Calculated properties

With r2SCAN+rVV10, we obtain for C6H14Cl3N2NaO8 (#2) a second-order elastic constant C11 of 36.9 GPa, a second-order elastic constant C12 of 11.6 GPa, a second-order elastic constant C13 of 8.7 GPa, a second-order elastic constant C22 of 52.5 GPa, a second-order elastic constant C23 of 12.0 GPa and a second-order elastic constant C33 of 35.4 GPa.
With DFT (r2SCAN), we obtain for Ca5CrN5 (#12) a second-order elastic constant C46 of -1.5 GPa.